Computed values

[GGA-PBEsol] monoclinic Li4Sr3SnGeN6 in Cm, No. 8 (remark: doubtful: the cell and its end members may not have kept one structure): excess enthalpy over a mechanical mixture of C2/m Li4Sr3Ge2N6 and C2/m Li4Sr3Sn2N6 = 5.094 meV atom⁻¹